Calculated properties

LiCdIrH6 (F-43m) by GGA-PBEsol -> frequency of the lowest Γ-point optical mode (negative values denote imaginary frequencies) -190.9 cm^-1, mean clamped-ion dielectric constant 5.387, directionally averaged long-wavelength refractive index 2.321, signed birefringence (n<sub>ε</sub> − n<sub>ω</sub>) 0.000
RbNaMgO<sub>2</sub> (C2/c, monoclinic) by HSE06 -> frequency of the lowest Γ-point optical mode (negative values denote imaginary frequencies) 60.60 cm^-1